First-principles data

Calculations on a sheet of 3R-MoSSe [R3m] (3 layers) with PBE+D3(BJ) yield an energy of cleavage of 0.64 J/m^2.
With PBE+D3(BJ), we obtain for a sheet of As2Sb2SeTe5 [Pm] (2 layers) an energy of cleavage of 0.48 J/m^2.